First-principles data

Q: What does r²SCAN+rVV10 give for tetragonal CsGdSe₄ (space group P4/nbm, no. 125)?
A: The magnetization M is 0.00 Bohr magnetons per atom.